Computed values

compound  symmetry  case  theory  remark  result
c-boron nitride  -  lead-on-boron substitution  DD-RSH-CAM  not converged with the cell's size; this method missed its lab check on levels  emission bandwidth at 300 K for hole capture by a center of charge 0 0.67 eV
tetragonal ordered AlSb0.5As0.5  P-4m2  molybdenum interstitial defect, atomically ordered alloy  HSE  a lower state may be missing; this method missed its lab check on levels  emission bandwidth at 300 K for hole capture by a center of charge 0 0.20 eV
HfZrO4  P-1  Rh on Zr's site, an ordered alloy  DD-RSH-CAM  -  photoluminescence linewidth at 300 K for recombination of a conduction-band electron with the defect in charge state 0 0.65 eV
zinc-blende ZnTe  -  bismuth-on-zinc substitution  HSE  -  emission bandwidth at 300 K for hole capture by a center of charge 0 0.38 eV
orthorhombic strontium bismuth tantalum oxide  Cmc21  chromium-on-tantalum substitution  HSE  a charge may not be stable; this method missed its lab check on levels  photoluminescence linewidth at 300 K for recombination of a conduction-band electron with the defect in charge state -1 0.79 eV
cubic dysprosium sesquioxide  -  beryllium-on-dysprosium substitution, substitutional site 8a, coordination number 6 with O ligands, mean bond length at the site 2.28 Å  DD-RSH-CAM  this method missed its lab check on levels  photoluminescence linewidth at 300 K for recombination of a conduction-band electron with the defect in charge state 0 0.68 eV
cubic ordered AlSb0.125As0.875  F-43m  sodium-on-aluminum substitution, ordered alloy, 16e site, CN = 4 (As), mean bond 2.48 Å  DD-RSH-CAM  -  photoluminescence linewidth at 300 K for recombination of a conduction-band electron with the defect in charge state -1 0.26 eV
rock-salt lead monoselenide  -  tungsten interstitial defect  HSE  a lower state may be missing; this method missed its lab check on levels  emission bandwidth at 300 K for hole capture by a center of charge +3 0.26 eV
cubic ordered Mg0.125Zn0.875Se  F-43m  tantalum-on-magnesium substitution, atomically ordered alloy  HSE  -  photoluminescence linewidth at 300 K for recombination of a conduction-band electron with the defect in charge state +2 0.30 eV
monoclinic ordered Sc0.125Al0.875N  Cm  manganese interstitial defect, atomically ordered alloy  HSE  a lower state may be missing; this method missed its lab check on levels  emission bandwidth at 300 K for hole capture by a center of charge +1 0.53 eV
cubic ordered In0.75Al0.25As  P-43m  silver-on-aluminum substitution, atomically ordered alloy  HSE  -  photoluminescence linewidth at 300 K for recombination of a conduction-band electron with the defect in charge state -1 0.21 eV
cubic ordered Mg0.25Zn0.75Se  P-43m  molybdenum-on-zinc substitution, atomically ordered alloy  HSE  -  emission bandwidth at 300 K for hole capture by a center of charge 0 0.34 eV
triclinic ordered GeSe0.25S0.75  P-1  chromium-on-germanium substitution, ordered alloy, 2i site coordinated by 2 S and 1 Se, mean distance 2.48 Å  HSE  a charge may not be stable; this method missed its lab check on levels  emission bandwidth at 300 K for hole capture by a center of charge -1 0.31 eV
cubic ordered ZnSe0.25S0.75  P-43m  platinum-on-zinc substitution, atomically ordered alloy  DD-RSH-CAM  -  emission bandwidth at 300 K for hole capture by a center of charge -1 0.45 eV
tetragonal ordered Ge0.25Si0.75  P-4m2  cerium-on-germanium substitution, atomically ordered alloy  DD-RSH-CAM  a charge may not be stable; this method missed its lab check on levels  emission bandwidth at 300 K for hole capture by a center of charge -1 0.22 eV
ceria (ceric oxide)  Fm-3m  hafnium-on-cerium substitution  DD-RSH-CAM  -  photoluminescence linewidth at 300 K for recombination of a conduction-band electron with the defect in charge state +3 0.86 eV
ferroelectric lithium metatantalate  -  iron interstitial defect  DD-RSH-CAM  a lower state may be missing; the guest may have taken a host atom's site; this method missed its lab check on levels  emission bandwidth at 300 K for hole capture by a center of charge +2 0.74 eV
wurtzite cadmium(II) selenide  P63mc  palladium interstitial defect  DD-RSH-CAM  a lower state may be missing; this method missed its lab check on levels  photoluminescence linewidth at 300 K for recombination of a conduction-band electron with the defect in charge state +1 0.32 eV
tetragonal hafnium(IV) silicate (HfSiO4)  I41/amd  titanium interstitial defect  HSE  a lower state may be missing; this method missed its lab check on levels  photoluminescence linewidth at 300 K for recombination of a conduction-band electron with the defect in charge state +3 0.71 eV
rutile magnesium difluoride  P42/mnm  gold interstitial defect  DD-RSH-CAM  a lower state may be missing; the guest may have taken a host atom's site; this method missed its lab check on levels  photoluminescence linewidth at 300 K for recombination of a conduction-band electron with the defect in charge state +2 0.95 eV
macedonite (lead(II) titanate)  -  potassium interstitial defect  DD-RSH-CAM  a lower state may be missing; this method missed its lab check on levels  emission bandwidth at 300 K for hole capture by a center of charge 0 0.66 eV
tetragonal ordered In0.5Al0.5P  P-4m2  iron-on-indium substitution  DD-RSH-CAM  this method missed its lab check on levels  photoluminescence linewidth at 300 K for recombination of a conduction-band electron with the defect in charge state 0 0.25 eV
alpha-molybdic anhydride  Pnma  bromine-on-oxygen substitution, Wyckoff position 4c, coordinated by 1 Mo at an average distance of 1.67 Å  HSE  a lower state may be missing; this method missed its lab check on levels  emission bandwidth at 300 K for hole capture by a center of charge 0 0.56 eV
monoclinic ordered In0.125Al0.875N  Cm  vanadium-on-indium substitution, atomically ordered alloy  DD-RSH-CAM  this method missed its lab check on levels  photoluminescence linewidth at 300 K for recombination of a conduction-band electron with the defect in charge state +1 0.71 eV